{"formula": "IrRhZnIn", "sg": "P-43m", "xc": "DFT-PBEsol", "remark": "doubtful", "D(E) averaged from about 0.4 eV below to about 0.4 eV above E_F [states/eV per atom]": 0.367}
{"formula": "AcOH", "sg": "F-43m", "case": "(110)-oriented surface, 4.1 Å thick", "xc": "DFT (r2SCAN)", "electron affinity χ [eV]": 0.79}
{"formula": "Ca2AuGa", "sg": "P4/mmm", "case": "neutral point defect V(Ga), 32-atom host supercell", "xc": "DFT (r2SCAN)", "average displacement of first-nearest-neighbor atoms away from the defect site [Å]": 0.005, "maximum host-atom displacement [Å]": 0.023}
{"formula": "LaAu2In", "sg": "P63/mmc", "case": "(10-10) surface, 12.5 Å film", "xc": "BEEF-vdW", "D(E) averaged from about 0.2 eV below to about 0.2 eV above E_F [states/eV per atom]": 0.685}
{"formula": "BaTeSe", "sg": "Imm2", "case": "(100) surface, 8.7 Å film", "xc": "HISS", "theoretical electronic band gap [eV]": 0.00}
{"formula": "Ge2Si5C5", "sg": "P3m1", "case": "neutral Si interstitial, 48-atom cell, from the pure elements", "xc": "optPBE-vdW", "remark": "doubtful: it includes the strain energy of another functional's geometry", "defect formation energy [eV]": 2.45}
{"formula": "GaAl2B2As5", "sg": "R3m", "case": "(11-20)-oriented surface, 7.5 Å thick", "xc": "DFT (r2SCAN)", "electron affinity χ [eV]": 4.24}
{"formula": "scandium monosulfide", "sg": "P6_3/mmc", "case": "(10-10)-oriented surface, 9.2 Å thick", "xc": "rev-vdW-DF2", "WF [eV]": 3.86}
{"formula": "FePt3", "sg": "P4/mmm", "case": "point defect Au(Fe), site fraction 1/8", "xc": "DFT (r2SCAN)", "substitution energy [eV]": 1.45}
{"formula": "HgZn2S3", "sg": "R3", "case": "point defect Te(S) (site 2 of 4), site fraction 1/24", "xc": "DFT (LDA)", "remark": "doubtful: it includes the strain energy of another functional's geometry", "substitution energy [eV]": 0.95}
{"formula": "Pb2CdSn2S5", "sg": "C2/m", "case": "neutral point defect Sn(Pb), 30-atom simulation cell, with respect to the elemental phases", "xc": "TM", "remark": "doubtful: it includes the strain energy of another functional's geometry", "defect formation energy [eV]": 0.36}
{"formula": "TaW4Mo", "sg": "P2_1/m", "xc": "r2SCAN+SOC", "D(E) averaged from about 0.4 eV below to about 0.4 eV above E_F [states/eV per atom]": 0.371}
{"formula": "H2ZnSO5", "sg": "C2/c", "case": "neutral H vacancy, 36-atom cell", "xc": "r2SCAN+D4", "net μ_spin per cell [μB]": 1, "largest atomic spin magnetic moment [μB]": 0.376}
{"formula": "Pd2AuSi4", "sg": "R-3m", "case": "(10-11) surface, 10.0 Å film", "xc": "TM", "WF [eV]": 4.86}
{"formula": "Y4PtCu3", "sg": "Pmm2", "xc": "hybrid DFT (HSE06)", "bulk elastic modulus [GPa]": 73}
{"formula": "YMn2Si", "sg": "R3m", "xc": "PBEsol+DMFT", "largest long-lived d-shell local moment in the paramagnetic state [μB]": 0.561, "max. instantaneous d moment [μB]": 2.080}
{"formula": "Y3Cu2Zn4", "sg": "C2/m", "xc": "hybrid DFT (HSE06)", "remark": "doubtful: it includes the strain energy of another functional's geometry", "E_f [eV/atom]": -0.34}
{"formula": "Ag4CdGe2S7", "sg": "Cc", "case": "point defect Bi(Ge) (site 1 of 2), site fraction 1/4", "xc": "optB86b-vdW", "remark": "doubtful: it includes the strain energy of another functional's geometry", "substitution energy [eV]": 1.05}
{"formula": "Ba2Sr2Pd", "sg": "P4/mmm", "case": "neutral point defect V(Pd), 30-atom simulation cell, with respect to the elemental phases", "xc": "r2SCAN+SOC", "remark": "doubtful: it includes the strain energy of another functional's geometry", "defect formation energy [eV]": 1.20}
{"formula": "Na2B2Se7", "sg": "P-1", "case": "point defect K(Na), site fraction 1/8", "xc": "DFT (r2SCAN)", "substitution energy [eV]": -0.52}
{"formula": "ScTi4In5", "sg": "P4/mmm", "xc": "MACE-MPA-0 (machine-learned potential)", "bulk elastic modulus [GPa]": 90}
{"formula": "PtPdSi", "sg": "Pm", "case": "point defect Ga(Pt) (site 1 of 3), site fraction 1/12", "xc": "hybrid DFT (HSE06)", "D(E) averaged from about 0.4 eV below to about 0.4 eV above E_F [states/eV per atom]": 0.118}
{"formula": "AgCu6", "sg": "I4/mmm", "case": "Pt substituting for Ag, 1 in 5", "xc": "DFT (r2SCAN)", "substitution energy [eV]": -0.74}
{"formula": "La12Y3Sc", "sg": "P4/mmm", "case": "neutral point defect Y(La) (site 5 of 5), 32-atom host supercell", "xc": "DFT (LDA)", "D(E) averaged from about 0.4 eV below to about 0.4 eV above E_F [states/eV per atom]": 1.462}